Computed values

compound  case  functional  remark  result
amorphous Ga2O3 (a-Ga2O3)  O atom (bonded to 3 Ga; 3.17 Å from the defect) at an O vacancy holding two H (charge +2; as one H on metal and a hydroxyl; the missing O was bonded to 3 Ga; nearest metals Ga at 1.8 Å, Ga at 1.8 Å, Ga at 2.3 Å, Ga at 2.9 Å and Ga at 3.3 Å)  r²SCAN  not checked against measurements; a learned potential made the glass; without the cell's charged background, about 0.2 eV higher per unit of positive charge; with the core hole its sign may differ  initial-state O 1s core-level binding energy shift relative to the O average in the defect-free film -0.19 eV; initial-state ΔBE(O 1s) vs. the same atom without the defect 0.29 eV
a-InZnO (In:Zn = 2:1)  O atom (bonded to 3 In; 3.58 Å from the defect) at an O vacancy (charge +2; the missing O was bonded to 3 In and 1 Zn; nearest metals In at 2.0 Å, Zn at 2.4 Å, In at 2.5 Å, In at 2.6 Å and Zn at 3.2 Å)  r²SCAN  not checked against measurements; a learned potential made the glass; without the cell's charged background, about 0.2 eV higher per unit of positive charge; with the core hole its sign may differ  initial-state O 1s core-level binding energy shift relative to the O average in the defect-free film 0.30 eV; initial-state ΔBE(O 1s) vs. the same atom without the defect 0.21 eV
amorphous Ga-Zn oxide (Ga:Zn = 1:5)  O atom (bonded to 1 Ga and 3 Zn; 2.92 Å from the defect) at interstitial H (charge +1; as a hydroxyl; nearest metals Ga at 2.4 Å, Zn at 2.4 Å, Zn at 2.5 Å, Ga at 2.6 Å and Zn at 2.7 Å)  r²SCAN  not checked against measurements; a learned potential made the glass; without the cell's charged background, about 0.2 eV higher per unit of positive charge; with the core hole its sign may differ  initial-state O 1s core-level binding energy shift relative to the O average in the defect-free film 0.41 eV; initial-state ΔBE(O 1s) vs. the same atom without the defect 0.06 eV
a-InGaZnO (In:Ga:Zn = 1:4:1)  O atom (bonded to 2 In, 1 Ga and 1 Zn; to 1 In, 1 Ga and 1 Zn without the defect; 3.95 Å from the defect) at interstitial H (charge -1; as H on metal; nearest metals Ga at 1.7 Å, Ga at 1.8 Å, Ga at 2.6 Å, Zn at 2.7 Å and In at 3.1 Å)  r²SCAN  not checked against measurements; a learned potential made the glass; usually not the lowest form at this charge; without the cell's charged background, about 0.2 eV higher per unit of positive charge; with the core hole its sign may differ  initial-state O 1s core-level binding energy shift relative to the O average in the defect-free film 0.23 eV; initial-state ΔBE(O 1s) vs. the same atom without the defect 0.25 eV
a-InGaZnO (In:Ga:Zn = 10:1:1)  O atom (bonded to 2 In and 1 Ga; 3.31 Å from the defect) at an O vacancy holding one H (charge -1; as H on metal; the missing O was bonded to 4 In; nearest metals In at 2.0 Å, In at 2.0 Å, In at 2.5 Å, In at 2.5 Å and Zn at 3.4 Å)  r²SCAN  not checked against measurements; a learned potential made the glass; it may ionize in a larger cell; metals trap two of the electrons, and in HSE06 such forms are almost never as stable as charge +1; without the cell's charged background, about 0.2 eV higher per unit of positive charge; with the core hole its sign may differ  initial-state O 1s core-level binding energy shift relative to the O average in the defect-free film 0.23 eV; initial-state ΔBE(O 1s) vs. the same atom without the defect 0.12 eV
a-InGaZnO (In:Ga:Zn = 3:1:2)  O atom (bonded to 2 In and 2 Zn; 3.89 Å from the defect) at interstitial H (charge -1; as H on metal; nearest metals Zn at 1.6 Å, Zn at 1.8 Å, Zn at 3.0 Å, Zn at 3.6 Å and Ga at 3.7 Å)  r²SCAN  not checked against measurements; a learned potential made the glass; usually not the lowest form at this charge; includes a lasting rearrangement of the glass; without the cell's charged background, about 0.2 eV higher per unit of positive charge; with the core hole its sign may differ  initial-state O 1s core-level binding energy shift relative to the O average in the defect-free film 0.26 eV; initial-state ΔBE(O 1s) vs. the same atom without the defect -0.08 eV
a-InGaZnO (In:Ga:Zn = 2:1:2)  O atom (bonded to 1 In, 1 Ga and 2 Zn; 3.87 Å from the defect) at interstitial H (charge +1; as a hydroxyl; nearest metals Zn at 2.5 Å, Ga at 2.5 Å, Zn at 2.5 Å, In at 2.7 Å and In at 2.7 Å)  r²SCAN  not checked against measurements; a learned potential made the glass; includes a lasting rearrangement of the glass; without the cell's charged background, about 0.2 eV higher per unit of positive charge; with the core hole its sign may differ  initial-state O 1s core-level binding energy shift relative to the O average in the defect-free film 0.31 eV; initial-state ΔBE(O 1s) vs. the same atom without the defect -0.18 eV
a-InGaZnO (In:Ga:Zn = 3:2:1)  O atom (bonded to 3 In and 1 Ga; 3.33 Å from the defect) at interstitial H (charge -1; as a hydroxyl; nearest metals Ga at 2.4 Å, In at 2.8 Å, Zn at 2.9 Å, Zn at 3.0 Å and Ga at 3.6 Å)  r²SCAN  not checked against measurements; a learned potential made the glass; it may ionize in a larger cell; metals trap two of the electrons, and in HSE06 such forms are almost never as stable as charge +1; includes a lasting rearrangement of the glass; without the cell's charged background, about 0.2 eV higher per unit of positive charge; with the core hole its sign may differ  initial-state O 1s core-level binding energy shift relative to the O average in the defect-free film -0.06 eV; initial-state ΔBE(O 1s) vs. the same atom without the defect 0.07 eV
a-InZnO (In:Zn = 1:5)  O atom (bonded to 2 In and 2 Zn; 3.89 Å from the defect) at interstitial H (charge +1; as a hydroxyl; nearest metals Zn at 2.3 Å, Zn at 2.4 Å, Zn at 2.5 Å, Zn at 2.6 Å and Zn at 3.1 Å)  r²SCAN  not checked against measurements; a learned potential made the glass; without the cell's charged background, about 0.2 eV higher per unit of positive charge; with the core hole its sign may differ  initial-state O 1s core-level binding energy shift relative to the O average in the defect-free film 0.59 eV; initial-state ΔBE(O 1s) vs. the same atom without the defect -0.06 eV
a-GaZnO (Ga:Zn = 5:1)  O atom (bonded to 3 Ga; 3.42 Å from the defect) at an O vacancy (charge +2; the missing O was bonded to 3 Ga; nearest metals Ga at 2.1 Å, Ga at 2.6 Å, Ga at 2.7 Å, Ga at 2.9 Å and Ga at 3.8 Å)  r²SCAN  not checked against measurements; a learned potential made the glass; includes a lasting rearrangement of the glass; without the cell's charged background, about 0.2 eV higher per unit of positive charge; with the core hole its sign may differ  initial-state O 1s core-level binding energy shift relative to the O average in the defect-free film 0.66 eV; initial-state ΔBE(O 1s) vs. the same atom without the defect 0.43 eV
a-InGaZnO (In:Ga:Zn = 1:2:1)  O atom (neighbours Ga at 1.85 Å (which has 4 O), Ga at 1.94 Å (5 O), In at 2.20 Å (6 O)), defect-free, quenched sample 6  r²SCAN  not checked against measurements; a learned potential made the glass  initial-state O 1s core-level binding energy shift relative to the O average in the defect-free film -0.20 eV
a-InGaZnO (In:Ga:Zn = 5:1:3)  O atom (bonded to 3 In and 1 Zn; 2.76 Å from the defect) at an O vacancy with one H 2.5 Å away (charge -1; as H on metal; the missing O was bonded to 3 In and 1 Zn; the metals nearest to the vacant site are In at 1.6 Å, In at 1.8 Å, Zn at 2.7 Å, In at 2.7 Å and In at 3.3 Å)  r²SCAN  not checked against measurements; a learned potential made the glass; metals trap two of the electrons, and in HSE06 such forms are almost never as stable as charge +1; without the cell's charged background, about 0.2 eV higher per unit of positive charge; with the core hole its sign may differ  initial-state O 1s core-level binding energy shift relative to the O average in the defect-free film 0.17 eV; initial-state ΔBE(O 1s) vs. the same atom without the defect 0.06 eV